First-principles data

Compound & Space group & Functional & Remark & Compression modulus [GPa] \\
\hline
RbAuF6 & R-3m & DFT-PBEsol & - & 14 \\
ReNbB2 & Amm2 & DFT-PBEsol & - & 325 \\
NaCd2AlS4 & I-42m & MACE-MPA-0 (machine-learned potential) & - & 41 \\
InScGaY2N5 & Cm & PET-MAD-S 1.6 (machine-learned potential) & - & 130 \\
Hf2PtS3Se3 & P3m1 & r2SCAN+rVV10 & - & 41 \\
Ti3Cu2NiGaAl2 & Amm2 & DFT-PBEsol & - & 144 \\
ZnCd2HgS4 & P-42m & PET-OMat-S (machine-learned potential) & - & 56 \\
Ta3HfC4 & Pmmm & DFT-PBEsol & - & 320 \\
Ba2Cu3Al & Cm & PET-MAD-S 1.6 (machine-learned potential) & - & 30 \\
Fe2Al3Ga & C2 & DFT-PBEsol & - & 158 \\
Ti2Ir2Rh3Pt & Fmmm & hybrid DFT (HSE06) & - & 291 \\
CdBiP & I212121 & DFT (r2SCAN) & - & 36 \\
VMnF6 & R-3 & DFT-PBEsol & not the ground state & 13 \\
La4SnSe3 & I4/mmm & MACE-MPA-0 (machine-learned potential) & - & 60 \\
Mg2NbAg3 & P4/mmm & DFT-PBEsol & - & 96 \\
CaZr2Pt3 & P4/mmm & DFT-PBEsol & - & 107 \\
Cs2Zn2AsP & C2/m & MACE-MPA-0 (machine-learned potential) & - & 31 \\
LuScSi & I4/mmm & DFT-PBEsol & - & 81 \\
TiAu5 & Cmmm & SevenNet-l3i5 (machine-learned potential) & doubtful: it relaxed to a cell whose proportions differ from the given one's by over 8% & 127 \\
Cr5Cu & Cmmm & DFT-PBEsol & - & 259 \\
Hf2TaSn & Cmcm & MACE-MPA-0 (machine-learned potential) & - & 141 \\
Sr4GeSn & R-3m & PET-OMAD-S (machine-learned potential) & - & 26 \\
MgAg2SnSe4 & I-42m & DFT-PBEsol & - & 52 \\
NbPtIr4 & F-43m & DFT-PBEsol & - & 307 \\
Sr4PBiO & I4mm & DFT-PBEsol & - & 44 \\
RbY2InS4 & P-6m2 & PBEsol+SOC & - & 47 \\
Au2CdGeSe2S2 & P1 & MACE-MPA-0 (machine-learned potential) & - & 19 \\
BaPdInGa & R3m & PET-MAD-S 1.6 (machine-learned potential) & - & 53 \\
MoCrN & P4/nmm & MACE-MPA-0 (machine-learned potential) & - & 270 \\
Ti3Ru4Ta & Pmmm & MACE-MPA-0 (machine-learned potential) & - & 229 \\
Cs2CaCl2I2 & I4/mmm & DFT-PBEsol & - & 16 \\
Ta3Rh & Pm-3n & DFT-PBEsol & - & 243 \\